According to HSE06 hybrid DFT, the (11-20) face of brizziite (NaSbO3) (5.3 Å film) (remark: doubtful: the cells may differ in a second way, such as a distortion that only some of them made, so their differences needn't come from the stated change) has an electron affinity (EA) of 3.96 eV.
At the r2SCAN meta-GGA level, a neutral missing Hg atom (v_Hg) in tetragonal HgSe (I-4m2, no. 119) (under -0.75% of biaxial strain in the (001) plane, 32-atom cell, Se-rich) (remark: doubtful: it includes the strain energy of another functional's geometry) shows a ΔE_f of 1.28 eV.